Calculated properties

* PuPd2Si2 in I4/mmm, +1.6% biaxial strain in the (110) plane: r2SCAN electronic density of states near the Fermi level (within about 0.4 eV) 0.928 states/eV per atom, largest local spin magnetic moment μ_spin 5.026 Bohr magnetons
* Fe5CoPd6 in Immm, #71: GAM electronic density of states near the Fermi level (within about 0.4 eV) 0.852 states/eV per atom, spin polarisation near the Fermi level -69.58 %, largest local spin magnetic moment μ_spin 3.204 Bohr magnetons
* LiGa3 in Pm-3m, #221: PBEsol electronic density of states near the Fermi level (within about 0.4 eV) 0.305 states/eV per atom, highest Gamma-point phonon wavenumber of the calculated cell 317.4 cm⁻¹
* PdPtB in Fdd2, #43: HISS electronic density of states near the Fermi level (within about 0.4 eV) 0.186 states/eV per atom
* ZrMo3S8 in Imm2, #44: r2SCAN+rVV10 (remark: doubtful: the average over energy may be far from the value at the Fermi level itself, and can even change the other way) electronic density of states near the Fermi level (within about 0.4 eV) 0.265 states/eV per atom
* MnRu4Pb3 in I4/mmm, #139, (001)-plane biaxial strain: -0.8%: HISS electronic density of states near the Fermi level (within about 0.4 eV) 0.302 states/eV per atom, largest local spin magnetic moment μ_spin 4.449 Bohr magnetons
* Ga2AlN2P in P63mc: HSE06 electronic density of states near the Fermi level (within about 0.4 eV) 0.035 states/eV per atom
* Hf8Ni4As3P in Cm, +0.75% biaxial strain in the (001) plane: r2SCAN electronic density of states near the Fermi level (within about 0.4 eV) 0.596 states/eV per atom, energy relative to the unstrained structure 1.852 meV/atom, mean in-plane stress (negative in compression) 2.227 GPa